{"compound": "F at the Σ9 symmetric tilt boundary with GB plane (114) and tilt axis [11̄0] in bcc W", "system": "A = 0.85 nm² per solute", "method": "r2SCAN", "remark": "not checked against measurements", "free-surface segregation energy, ΔE_seg^FS, relative to substitutional solute in bulk W, with the solute where cleavage leaves it (negative = segregation favored) [eV]": -7.29}